[MACE-MPA-0 (machine-learned potential)] In2Ga2AlP5 (No. 160): formation energy = -0.4 eV/atom
[PBE+D3(BJ)] Ca2CuO3, (001) film, about 12 Å thick, with Mg for the outermost Ca: work function = 4.0 eV
[PW91] NbGeCSi (No. 156): density of states within about 0.2 eV of the Fermi level = 0.347 states/eV per atom, mean Fermi velocity = 5.841 10⁵ m/s
[GGA-PBE] Pb3SeTe2(001) surface (No. 71), 6.7 Å film (remark: doubtful: it includes the strain energy of another functional's geometry): surface energy = 0.4 J/m2
[GGA-PBEsol] RuRh2Co2(110) surface (No. 139), 5.6 Å film: net magnetic moment = 0.8 μB/atom
[LDA] TaMoS2Se2 (No. 187), under -3% of biaxial strain in the (0001) plane (on the ordered crystal's own axes) (remark: doubtful): density of states within about 0.4 eV of the Fermi level = 0.436 states/eV per atom
[GGA-PBEsol] GaAl2As3 (No. 71): lattice constant a = 3.747 Å, lattice constant b = 5.263 Å, lattice constant c = 11.21 Å
[rev-vdW-DF2] GeO (germanium monoxide) (No. 129): volume = 14 Å³/atom
[GGA-PBE] PtNi2Si6(11-20) surface (No. 164), 3.9 Å film: surface energy = 1.1 J/m2
[GGA-PBE] KFeSe2 (C2/c), (001) surface, 10.4 Å film (remark: not the ground state): net magnetic moment = 0.7 μB/atom
[PBE0@PBE] Zr3S4Se2 (C2/m), sheet, 1 layer: electron affinity = 4.5 eV
[GGA-PBEsol] Ni3Al4 (R-3m), Au substituting for Ni (next to 3 Al and 9 Ni), 16.7% Au: lattice constant a = 2.785 Å, lattice constant c = 42.55 Å, mean distance from the doped site to its 12 nearest neighbours = 2.747 Å, change in volume per atom = 4.671 %
[r²SCAN] Ti4NbN5 (No. 166), neutral missing nitrogen atom (site 1 of 3), 40-atom cell: density of states within about 0.4 eV of the Fermi level = 0.408 states/eV per atom
[PET-OMAD-S (machine-learned potential)] rock-salt tin arsenide (No. 225): bulk modulus = 69 GPa
[GGA-PBEsol] 4H-silver(0001) surface, 4.7 Å film: work function = 4.7 eV; vs experimental value: Ag (phase not stated): work function 4.26 eV (relatively uncertain value, photoemission)
[HSE06@PBE] CuPt-ordered GaP0.5As0.5(11-20) surface, 5.9 Å film: ionization energy = 5.5 eV
[HSEsol] NiWO4 (nickel tungstate) (No. 13), (001) surface plane, 9.8 Å film (remark: not the ground state): net magnetic moment = 0.3 μB/atom
[MS2] NbS (niobium monosulfide) (No. 187), (11-20) surface plane, 9.8 Å film (remark: doubtful: it includes the strain energy of another functional's geometry): surface energy = 1.3 J/m2
[GGA-PBEsol] LiFe2ZnAs2 (Pmma): lattice constant a = 5.433 Å, lattice constant b = 5.432 Å, lattice constant c = 5.670 Å, density = 6.626 g/cm³, mean distance to the nearest neighbour = 2.400 Å, shortest distance between two atoms = 2.329 Å
[SCAN] Mg3CuO4 (No. 221), neutral missing copper atom, 32-atom cell, from the pure elements (remark: doubtful: it includes the strain energy of another functional's geometry): formation energy = 0.6 eV
[LDA] 4H-silicon carbide, indium substituting for silicon (site 2 of 2), 1 in 16 (remark: doubtful: it includes the strain energy of another functional's geometry): substitution energy = 4.5 eV
[GGA-PBEsol] ordered Ge0.5Si0.5O2 (No. 65), neutral missing silicon atom, 24-atom cell (remark: doubtful: the moment doesn't fit the electron count, so bands are partly filled on this k-mesh): net spin moment of the cell = 3.656 μB, largest spin moment on one atom = 0.418 μB
[GGA-PBEsol] RuCo2, (100)-oriented film, about 9 Å thick ({10-12} on the underlying hexagonal axes), with Al for the outermost Co (remark: doubtful): net magnetic moment = 0.4 μB/atom
[GGA-PBE] ordered Hf0.5Ti0.5Si(010) surface (No. 11), 7.4 Å film (remark: doubtful: it includes the strain energy of another functional's geometry): surface energy = 1.9 J/m2